Calculated properties

crystal & system & method & remark & result \\
\hline
bare (100) face of TiN & surface Ti atom (bonded to 5 N, and to O of the adsorbate; 0.1 Å above the adsorbate-free surface's top heavy atom) beside intact adsorbed SOCl2, adsorbate coverage of 0.86 per nm² & RPBE ΔSCF on r2SCAN+rVV10 geometries & its lab check passed, but had no case like this; partly dissociated, with a bond stretched by over 18%; its calibration, in a metal, may not carry over; at best metastable, as a reacted form is lower & Ti 2p3/2 BE (vs. EF, one-point calibration to experiment) 455.14 eV \\
thermally driven ALD of Rh on Rh(211) with (1,5-cyclooctadiene)(2,4-pentanedionato)rhodium followed by H2O & doses: 10 Pa for 2 s then 100 Pa for 10 s, with 5 s purges, acac: acetylacetonate, cod: 1,5-cyclooctadiene & a mean-field microkinetic model on r2SCAN+rVV10//rev-vdW-DF2 (worse than guessing on published processes) & this model missed its lab check; every site acts as a step edge in the model; the precursor already loosens a ligand as it lands; the model has no sink for the precursor's carbon, so any that stays limits growth; the slab's lower magnetic state isn't used; self-limited growth & net growth per cycle (GPC) of Rh at 300 °C 1.6 atoms/nm²; net growth per cycle (GPC) of Rh at 400 °C 1.7 atoms/nm² \\
bare Ir(111) & C atom (in C11H10Co2O5; bonded to O and Co; one of 3 alike) of the adsorbed product of the step CCTBA → CO* + C11H10Co2O5* (CCTBA dissociates at its Co-C bond), coverage 0.98 per nm² & RPBE ΔSCF on r2SCAN+rVV10 geometries & not checked against measurements; the product may have lower forms; a charge-transfer final state, so the main line may lie higher & core-level C 1s binding-energy shift (relative to C bonded to O and Co in gaseous CCTBA, a mean over 6 such atoms, after adding the adsorbate-free surface's work function) -1.51 eV \\
hydroxylated monoclinic HfO2(-111), with 2.3 terminal OH and 2.3 bridging OH per nm² & band of the O-H stretch of OH bonded to Hf (one mode per cell) at the reacting site before the step O-H* + AlEt3 → O-AlEt2* + C2H6, 1.3 nm² cell & DFT-PBEsol & - & average length of the bonds undergoing the stretching vibration 0.972 Å \\
amorphous In-Zn oxide (In:Zn = 2:1) & In atom (bonded to 5 O; to 6 O without the defect; 3.89 Å from the defect) at interstitial H (charge +1; as a hydroxyl; nearest metals Zn at 2.5 Å, In at 2.6 Å, In at 2.6 Å, Zn at 2.7 Å and In at 2.8 Å) & DFT (r2SCAN) & such values missed their lab check, which had only other elements; a learned potential made the glass & ¹¹⁵In quadrupolar coupling constant C_Q 165 MHz; electric field gradient asymmetry parameter 0.88 \\
GaN in the NaCl (B1) structure containing 12.5% lithium and 25% titanium on the metal sites & 0 GPa, Ga30Ti12Li6N48 quasirandom supercell, single configuration & HSE06 on r2SCAN+rVV10 geometries & the same calculation in r2SCAN+rVV10 missed its lab check & E − Ewz 415.2 meV per formula unit \\
diamond(100)-(2×1), with one H on each dimer atom, after replacing 4.0 H per nm² by Br & removal of one surface atom as CBr(g), 1.01 nm² cell & rev-vdW-DF2//r2SCAN+rVV10 & not checked against measurements; an upper bound & removal energy at the easiest site found, with any ligands taken from the surface 9.33 eV \\
one Mn adatom on monolayer WSe2 stretched biaxially by 1.5% & - & DFT-PBEsol & the same calculation in r2SCAN+rVV10 missed its lab check on barriers; a closer site of lower spin may have been missed & activation energy for adatom hopping along the easiest direction 0.277 eV \\
diffusion of rhenium along the Σ5 (310)[001] symmetrical tilt grain boundary in body-centered cubic molybdenum & - & DFT (r2SCAN) & this method missed its lab check & energy change on segregation from the lowest-energy site in bulk Mo (negative if energetically favourable) -0.16 eV \\
the reaction Al(CH3CH(CH2)CH3)(hfac)* → Al(hfac)* + CH3CH(CH2)CH3* on Al/Cu-terminated θ-CuAl2(101) & hfac: hexafluoroacetylacetonate & RPBE//rev-vdW-DF2 & - & activation barrier relative to the adsorbed reactant 0.90 eV \\
uncharged 180° domain wall in an NbOI2-type monolayer of NbOClBr (Cl and Br on alternate bridges, with the metals paired across Cl) & started between two pairs of chains, two walls per 2 cells & DFT-PBEsol & not checked against measurements; the wall may be at a saddle, and functionals differ widely & domain-wall energy per unit length (negative when stripes are favoured) 0.26 meV/Å; max. polar off-centering between DWs divided by the monodomain value 0.99 \\
theta-Al2O3 & vacancy-assisted diffusion of substitutional beryllium on aluminum sites, path: the lowest for long-range travel along one line, charge -4 & DFT (r2SCAN) & the pair may not be bound; a rival form or path lies close; not checked against measurements & ΔVm (> 0 if the migration barrier rises under compression) 5.1 Å^3; strain derivative of the migration barrier for biaxial strain in the (001) plane (tensile positive) -259 meV/%; dE_m/dε (uniaxial stress ∥ [100], tensile ε > 0) 51 meV/% \\
free-standing GeO2(110) thin film (rutile, P42/mnm, 4 cation layers) & 2 by 1 cell, each surface having taken up 2 HF for every 36 Å² & one-shot HSE06 on r2SCAN+rVV10 orbitals and geometries & not checked against measurements; sensitive to the arrangement of H; the k-mesh can miss a band edge & Eea relative to the bulk conduction-band edge (mean of both sides) 5.37 eV \\
InP (110) surface, no adsorbates & etch step CF4(g) → CF3 (on 1 P) + F (on 1 In) (CF4 breaking its C-F bond), 1.47 nm² slab cell & r2SCAN+rVV10 & - & q_Bader(In, reacting atom) at the TS 1.10 e; q_Bader(P, reacting atom) at the TS -0.71 e; q_Bader(C, reacting atom) at the TS 2.20 e; q_Bader(F, reacting atom) at the TS -0.68 e \\
amorphous oxide of Ga and Zn in the atomic ratio 2:1 & O atom (bonded to 1 Ga and 3 Zn; 3.45 Å from the defect) at an O vacancy with one H 3.0 Å away (charge -1; as H on metal; the missing O was bonded to 2 Ga and 2 Zn; the metals nearest to the vacant site are Ga at 1.1 Å, Ga at 1.7 Å, Zn at 2.5 Å, Ga at 3.2 Å and Zn at 3.4 Å) & DFT (r2SCAN) & not checked against measurements; a learned potential made the glass; metals trap two of the electrons; includes a lasting rearrangement of the glass; without the cell's charged background, about 0.2 eV higher per unit of positive charge; with the core hole its sign may differ & initial-state ΔBE(O 1s) vs. the O mean in the defect-free film -0.40 eV; defect-induced initial-state shift in the O 1s binding energy of the same atom 0.33 eV \\
charge-compensated Al/Sc co-doped polar orthorhombic Hf0.5Zr0.5O2 (Pca2_1) with Al on 3.12% and Sc on 3.12% of cation sites and vacancies on 1.56% of O sites & zero stress, one Hf15Zr15AlScO63 SQS supercell, coherent switching, oxygen moving across the cation planes, Pbcm pathway & r2SCAN+rVV10 & this method missed its lab check; real films switch at far lower fields & intrinsic coercive field from max. dE/dP along the path, forward switching 13.8 MV/cm; intrinsic coercive field from max. dE/dP along the path, backward switching 13.8 MV/cm \\